First-principles data

C1 N1 Ti2 [P4/mmm, tetragonal] (under biaxial strain of +3% in the (001) plane) was studied in DFT (PBE), where its volume equals 10 Å³/atom.